We ran r2SCAN+rVV10 on SnSe2 (P2/m) and found that its computed minimum direct band gap is 0.89 eV. Experiment gives SnSe2 (phase not stated) a smallest direct gap of 1.97 eV (single crystal, 77 K, allowed direct transitions, n-type, optical absorption). We ran HSE06 on DyY3S6 (P21/m) (remark: 4f levels left out) and found that its computed minimum direct band gap is 1.57 eV and its computed band gap with SOC is 1.52 eV. When Rb4Ag2H3I4F5 (P1) is calculated with HSE06, the computed minimum direct band gap is 3.79 eV and the computed band gap with SOC is 3.52 eV. When BaSi2O5 (P3_121) is calculated with HSE06, the computed minimum direct band gap is 5.93 eV. When WSb2O8 (Cmcm) is calculated with r2SCAN+rVV10, the computed minimum direct band gap is 1.57 eV. When SrAgScTeO6 (Pc) is calculated with HSE06, the computed minimum direct band gap is 4.03 eV and the computed band gap with SOC is 3.97 eV. When LiB2PN4 (I-42m) is calculated with r2SCAN, the computed minimum direct band gap is 4.07 eV. When CsSb2O4(PO4) (C2/m) is calculated with r2SCAN, the computed minimum direct band gap is 3.14 eV.